Simulation summary

GePd2Si(010) (No. 26), 18.5 Å thick by PBE (remark: doubtful: it includes the strain energy of another functional's geometry) → surface energy per unit area 1.39 J/m2
PbCl2 (Fm-3m), (110) surface, 12.2 Å film by LDA (VWN) (remark: doubtful: it includes the strain energy of another functional's geometry) → surface energy per unit area 0.28 J/m2